With PBEsol on HSE06 geometries, we obtain for a S–N defect pair (S(O)–N(O)) in wurtzite zinc oxide (charge +2, spin 1/2, about C1 symmetry, nucleus: Zn with 3 O at 1.91 to 1.95 Å and 1 S at 2.38 Å, 3.3 Å from the atom with the most spin) a ⁶⁷Zn quadrupolar coupling constant C_Q of 34.5 MHz and a ∫(ρ↑ − ρ↓) dV over the atom's Voronoi cell of 0.029 electrons.